DFT results

Crystal; System; Method; Remark; Spin-up minus spin-down electron count in the atom's Voronoi cell [electrons]
c-Si; interstitial Cd (Cd_i), charge +1, spin 1/2, about Td symmetry, nucleus: Cd with 10 Si at 2.53 to 2.80 Å, part of the defect and with the most spin; PBEsol on HSE06 geometries; "this charge is never the stable one; probably depends on the cell's size"; 0.118